Calculated properties

With r2SCAN+rVV10, we obtain for C10H16N2S4 (P-1) a distance to the next valence band of 0.18 eV. Calculations on Y3Sc7Ni4 (C2/m) with r²SCAN yield a width of hyperbolic range of 0.00 eV and a mean interband ε2 from 800 to 2500 nm of 35. With r²SCAN, we obtain for LaYAl (P-6m2) a net magnetic moment of 0.0 μB per atom. Calculations on ordered HgSn0.5Si0.5P2 (I-4) with r2SCAN shifted to the HSE06 gap yield a calculated onset above band gap of 0.13 eV, an onset of direct absorption at 10 per μm of 2.18 eV, a direct absorption at 589 nm of 8.3 per μm and an efficiency of an ideal solar cell 0.5 μm thick by direct absorption of 29.2 %.